First-principles data

crystal  symmetry  case  functional  remark  theoretical band gap [eV]
Zn2SnAs3  #9  -  HISS  -  0.00
Rb2Hg2SnI4  #139  (101) face, thickness t = 18.8 Å  PBEsol  doubtful: the gap is so narrow that the bands may be crossed or inverted  0.13
Li2BaSrBi2  P-3m1  -  LDA  -  0.51
SrNi4P2  Cmmm  (110) surface, 14.9 Å film  HSE06  -  0.00
Ti6Ga2O  #225  (111) face, thickness t = 4.6 Å  HISS  -  0.00
In3BiTe4  #139  (100) face, thickness t = 9.4 Å  HSE06  -  0.00
Ta2CrS6  #12  -  HSEsol  -  0.00
MgSc5Ir4  P4/mmm  (110) surface, 4.4 Å film  HSE06  -  0.00
Ta2Ni3Zn  #194  (10-10) face, thickness t = 4.2 Å  PBEsol  -  0.00
GaB2As2Sb  #44  -  r2SCAN+SOC  -  0.00
Zn2GeTe4  #121  (101) face, thickness t = 16.0 Å  HSEsol  -  1.56
IrSbAs  -  (001)-oriented slab, ~9 Å thick, indexed on the ordered crystal's axes  mBEEF  -  0.00
ordered InTe0.5Se0.5  #8  -  HSE06+D3  -  1.24
FePt2Au  #123  (110) face, thickness t = 3.9 Å  PBEsol+DMFT  -  0.00
ordered Ba0.5Sr1.5SnO4  #8  -  PBE0  -  5.20
FeIr4Zn  P4/mmm  -  PBEsol  not the ground state  0.00